Na3PSe4 (space group Pmn2_1) by DFT-PBEsol (remark: without LO-TO splitting) → ω_max(Γ) 438 1/cm
CaZnSi (space group Imma) by DFT-PBEsol → density of states within about 0.2 eV of the Fermi energy 0.334 states/eV per atom, G_H 47.38 GPa, VRH-averaged elastic modulus E 115.5 GPa, direction-averaged Drude plasma frequency 5.219 eV, (ρλ)_avg over directions 14.64 10⁻¹⁶ Ω m², ν_VRH 0.219
Mg3Zr2TiN6 (space group C2/m) by DFT-HSE06 → calculated density 4.951 g/cm3, mean NN distance 2.153 angstrom, lattice constant a 5.437 angstrom, lattice parameter b 9.425 angstrom, c-axis length 5.381 angstrom, cell angle beta (conventional cell) 109.6 °
WZr3Se4Te4 (space group P3m1), on the lattice of WMo3Se4Te4 by rVV10 → density of states within about 0.4 eV of the Fermi energy 0.677 states/eV per atom
Cr4In (space group I4/m) by DFT (LDA) → density of states within about 0.2 eV of the Fermi energy 0.862 states/eV per atom
BaSr3Ag4In4 (space group Pm) by DFT-PBEsol → bulk modulus B_0 44 GPa
AgCuSc2S4 (space group I-42m) by SOGGA11 → reciprocal of the direction-averaged inverse hole effective mass 1.327 m_e
Ra2AuInO4 (space group P4/mmm) by DFT-HSE06 (remark: without LO-TO splitting) → ω_max(Γ) 643 1/cm